When a stack of amorphous SiO2 on monolayer MoS2 (interface index 2) is calculated with HISS (remark: one small model of the interface; the same calculation in HSE06 missed its lab check), the valence band offset (VBM of monolayer MoS2 less that of amorphous SiO2) is 3.40 eV and the conduction band offset (CBM of amorphous SiO2 less that of monolayer MoS2) is 3.00 eV.
We ran HSE06-D3(BJ)//r2SCAN+rVV10 on the reaction O-H* + SiHCl3 → O-SiCl3* + H2 (first ligand exchange) on amorphous SiO2 with a surface OH density of 4.1 nm⁻² (simulation box cross-sectional area: 1.45 nm2) (remark: not checked against measurements; one patch of a glass that a learned potential made) and found that its adsorption energy E_ads of the reactant (negative = exothermic) is -0.78 eV, its E(separated products) − E(separated reactants) is -1.07 eV, its overall reaction energy at the most favourable site found (isolated reactants → isolated products) is -1.39 eV, its ΔE_rxn from separated reactants to products still adsorbed on the surface is -1.13 eV and its gaseous product desorption energy is 0.06 eV.
When MeSH adsorbed on hydroxylated monoclinic HfO2(-111), with 2.3 terminal OH and 2.3 bridging OH per nm² (coverage 0.76 × 10¹⁴ cm⁻², molecular state) is calculated with r2SCAN+rVV10, the shortest adsorbate–surface S–Hf distance is 2.80 angstrom, the S-H(ads)···O hydrogen bond length (shortest, H···O) is 1.84 angstrom, the maximum adsorption-induced S–H bond length change is 0.031 angstrom, the maximum adsorption-induced C–H bond length change is -0.002 angstrom and the maximum adsorption-induced S–C bond length change is 0.000 angstrom.
We ran r2SCAN+rVV10 on SiH3(NEt2) adsorbed on hydroxylated α-Al2O3(0001), with 15.3 bridging OH per nm² (coverage 0.73 per nm², intact) and found that its adsorbate charge state from Bader charge analysis (net charge, electron gain negative) is 0.03 e and its vacuum level shift upon adsorption is -0.04 eV.
We ran r2SCAN on Ti,C-codoped wurtzite Al0.67Sc0.33N with 4.17% of the cation sites occupied by Ti and 4.17% of the anion sites by C (no applied stress, one quasirandom Al30Sc16Ti2C2N46 supercell, single-domain homogeneous reversal by way of the h-BN-type structure) (remark: the same calculation in r2SCAN+rVV10 missed its lab check; real films switch at far lower fields) and found that its theoretical intrinsic coercivity from the steepest slope of the polarization-reversal path, forward is 12.5 MV/cm and its ideal coercive field from the steepest point of the switching energy profile, backward is 11.2 MV/cm.
We ran RPBE//r2SCAN+rVV10 on a neutral N atom on C's site in 4H-polytype SiC(11-20) covered by H (slab model with a 1.07 nm² lateral cell) (remark: r2SCAN+rVV10 missed its lab check; includes a rearrangement of the surface; may include the trapping of the dopant's carrier) and found that its segregation energy from the fifth atomic layer to the second atomic layer (negative if favourable) is 0.09 eV.
When the reaction BHCl2* → BCl2* + H* on W(110) is calculated with RPBE//rev-vdW-DF2, the activation energy from the adsorbed reactant is 0.51 eV and the ETS − E(gas-phase reactant) is -0.98 eV.
We ran r2SCAN on an O vacancy (charge +1; the missing O was bonded to 1 In, 1 Ga and 2 Zn; nearest metals In at 1.7 Å, Ga at 2.0 Å, Zn at 2.3 Å, Zn at 2.6 Å and Ga at 3.5 Å) in a-InGaZnO4 (cooling rate 3 K/ps) (remark: not checked against measurements; a learned potential made the glass; this form is never the stable one in HSE06) and found that its In, Ga and H hyperfine-induced ESR width (SD of the full spectrum about its centre) is 646.5 mT, its square root of the second central moment of the full EPR spectrum due to In, Ga and H hyperfine interactions without the nucleus contributing most is 7.1 mT and its spin participation ratio (as a fraction of a cell of about 170 atoms) is 0.027.
We ran harmonic transition-state theory on rev-vdW-DF2 on the reaction Ru(acac)* + O* → Ru* + CH3C(O)2CHC(CH3)O* on Ru(10-11) (acac: acetylacetonate) (remark: this method missed its lab check on barriers; the saddle is only one stage's, and another may be higher; the barrier may be too low, as DFT didn't follow the whole path; DFT didn't follow the whole path; the saddle is mainly another motion than the bond's breaking) and found that its lg(k_rev/s⁻¹) at 300 °C, site-normalised, unit coverages is 2.6.
We ran r2SCAN ΔSCF on r2SCAN+rVV10 geometries on a Si atom (bonded to 2 H, and to 2 Si of the surface) of intact adsorbed SiH2 on Si(100)-p(2×2) (clean, buckled dimers) (areal coverage of 0.85 per square nanometer) (remark: not checked against measurements) and found that its Si 2p3/2 CLS relative to Si coordinated to 2 H in an isolated SiH2 molecule is -3.50 eV, its initial-state term of ΔEB(Si 2p3/2) relative to Si attached to 2 H in SiH2 gas is 0.16 eV and its final-state term of ΔBE(Si 2p3/2) vs. gas-phase SiH2 (reference Si bonded to 2 H) is -3.66 eV.
When interstitial Co in indium mononitride is calculated with r2SCAN, the Q_Bader(Co), q = +3 is 1.00 e and the Q_Bader(Co), q = +2 is 0.80 e.
We ran optB88-vdW//rev-vdW-DF2 on the reaction 1/2 [RuF5]2(g) + 9/8 Si2H6(g) → RuSi(s) + 5/4 SiF4(g) + 27/8 H2(g) (remark: this method missed its lab check, putting depositions too far uphill) and found that its ΔE_rxn (electronic) is -11.05 eV, its ΔG_rxn (200 °C, each gas at 1 bar) is -12.64 eV, its ΔG_rxn (300 °C, each gas at 1 bar) is -12.94 eV and its ΔG_rxn (400 °C, each gas at 1 bar) is -13.25 eV.
When the reaction [C4H9S]* + HfCl4 → Cl* + [C4H9S]HfCl3 at a full inhibitor layer of butanethiol (bound by BuSH → C4H9S* + H*; 5.1 per nm²), less one molecule per cell, on clean C54-TiSi2(001) (lateral cell area 1.57 nm², under 10 Pa of gas) is calculated with transition-state theory on r2SCAN+rVV10 (remark: not checked against measurements; from a constrained structure, not a true saddle; the products lie above the transition state; the separated products may be too high; the slab has a lower form; the top may be a constrained point on the way into the layer; with estimated vibrations), the log10(net TOF / s⁻¹) at 150 °C, without competing reactions is -7.4, the log10(net TOF / s⁻¹) at 250 °C, without competing reactions is -4.8 and the log10(net TOF / s⁻¹) at 350 °C, without competing reactions is -3.0.
We ran BEEF-vdW on rev-vdW-DF2 geometries on an ordered monolayer of the phosphonic acid C10H6F17O3P (R-PO(OH)2 → RPO3H* + ½ H2, R = 1H,1H,2H,2H-perfluorodecyl) on clean molybdenum (110) surface (remark: not checked against measurements; a small difference, which magnifies errors) and found that its differential reaction energy per molecule from 2.38 to 2.86 molecules/nm² (negative = favorable) is -3.4 eV and its differential reaction energy per molecule from 2.86 to 3.58 molecules/nm² (negative = favorable) is -3.3 eV.
When LiCa2Si3 (Pnnm) (r2SCAN structure, axes c < a < b) is calculated with LAK, the ballistic conductance per unit area across the (111) plane is 0.259 ×10¹⁵ S/m².
We ran ωB97M-V/SMD//B3LYP-D4 on the third transition state in the aqueous cleavage of the Ge-O bond of Ge(OH)3-OGe(OH)3 (a cluster model of GeO2) by HBr (3 further explicit waters, etchant at 1 mol/L, its parts already together, associative path; at this point: Ge-O breaks) and found that its bond order (Wiberg) of the Ge–O linkage to the departing fragment is 0.20, its central Ge atomic charge (IAO) is 1.55 e and its q_IAO(leaving O) is -0.83 e.
When the gas-phase reaction SeCl(NHMe) → SeCl + NHMe is calculated with a collision-limit estimate on r2SCAN-D4//PBE0-D3(BJ) (remark: not checked against measurements), the log10 k∞ (s⁻¹), upper bound, 200 °C is -7.7, the log10 k∞ (s⁻¹), upper bound, 300 °C is -3.2 and the log10 k∞ (s⁻¹), upper bound, 400 °C is -0.1.
We ran r2SCAN+rVV10 on an O atom (bonded to O, and to Ir of the surface) of intact adsorbed O2 on Ir(111) with one fcc-bound O atom per four top-layer Ir atoms (2×2 periodicity) (areal coverage of 0.98 per square nanometer) and found that its d(O–O) is 1.42 angstrom, its adsorbate–substrate bond distance d(O–Ir) is 1.99 angstrom and its height relative to the topmost heavy atom of the surface before adsorption is 0.7 angstrom.
We ran transition-state theory on rev-vdW-DF2//r2SCAN+rVV10 (no better than guessing on published processes) on the initial uptake of trichloro(cyclopentadienyl)hafnium with no inhibitor on TiN(111), with a full layer of O in the places of the next N, and H on one O in three versus amorphous SiO2 with 4.1 OH per nm² (precursor at 10 Pa) (remark: this method missed its lab check on sticking probabilities; first steps on ideal surfaces, not a film's selectivity; one patch of a glass that a learned potential made; the slab has a lower form; this approach missed its lab check on selectivity; uptake on SiO2 may be too low; uptake on oxidised TiN may be too low) and found that its orders of magnitude in uptake-rate ratio, oxidized TiN over SiO2, at 150 °C is -4.1, its orders of magnitude in uptake-rate ratio, oxidized TiN over SiO2, at 250 °C is -3.2 and its orders of magnitude in uptake-rate ratio, oxidized TiN over SiO2, at 350 °C is -2.6.
When an F atom (bonded to P; one of 12 alike) of gaseous tetrakis(trifluorophosphine)nickel (Ni(PF3)4) (isolated-molecule calculation) is calculated with r2SCAN+rVV10, the F–P bond length is 1.56 angstrom.
When CCC adsorbed on Si-terminated t-WSi2(112) is calculated with r2SCAN+rVV10//rev-vdW-DF2 (remark: the same calculation in rev-vdW-DF2 missed its lab check; the surface itself rearranges), the formation energy relative to CH4(g) and H2(g) is 5.66 eV.
We ran DD-r2SCAN on F substituting for O next to F substituting for O in magnesium monoxide (global-minimum configuration found for each charge state) (remark: the pair may not be bound; not checked against measurements) and found that its relaxation volume ΔV_rel of the +2 charge state, Fermi energy at the valence band edge is 5.0 Å^3, its V_rel (q = +2, EF = CBM) is 25.7 Å^3, its lower bound over defect orientations of the formation energy change per unit tensile biaxial strain in the (001) plane, charge +2, Fermi level at VBM is -86 meV/%, its maximum dE_f/dε over defect orientations for biaxial tensile strain in the (001) plane, q = +2, EF at the VBM is -75 meV/%, its strain derivative of the defect formation energy for uniaxial stress along [110] (tensile strain positive), charge state +2, EF at the VBM, minimum over defect orientations is -42 meV/% and its upper limit over orientations of the formation energy vs. tensile strain slope, uniaxial stress along [110], charge +2, Fermi energy at the valence band edge is -35 meV/%.
When gaseous IrOI2 (name: diiodooxoiridium) is calculated with ωB97M-V//ωB97X-D3(BJ) (remark: not checked against measurements; probably a little low, as the bonds to iodine come out too short), the vertical electron affinity is 2.71 eV and the vertical detachment energy of the anion is 3.44 eV.
When the CH2OH* → CH2* + OH* reaction on silicon-terminated PtSi(011) (axes b < a < c) is calculated with RPBE//rev-vdW-DF2, the activation energy from the adsorbed reactant is 0.72 eV.
When the gas-phase dissociative ionization e⁻ + Si(allyl)H3 → SiH3⁺ + allyl + 2 e⁻ is calculated with ωB97M-V//ωB97X-D3(BJ) (remark: not checked against measurements), the thermodynamic energy threshold E_thr at 0 K is 11.07 eV.
When wurtzite-type GaN with lutetium substituted on 33.3% of the cation sites (film orientation (0001), +3% biaxial strain, Ga32Lu16N48 simulation cell, one quasi-random structure) is calculated with LDA (remark: not checked against measurements), the a is 3.427 angstrom and the cell length c is 5.037 angstrom.
When an O atom (bonded to 2 Si at 1.62 to 1.65 Å with an angle of 137°; 2.0 Å from the defect's centre; 1.9 Å into the amorphous SiO2 from the interface) at a Si dangling bond (backed by three O) with added F (charge 0; 2.9 Å into the amorphous SiO2 from the interface) in a stack of SiO2-covered Si(001) is calculated with HSE06 ΔSCF (remark: atoms' shifts narrowly missed their lab check; one small model of the interface), the ΔEB(O 1s) relative to the same atom in the defect-free system is 0.40 eV.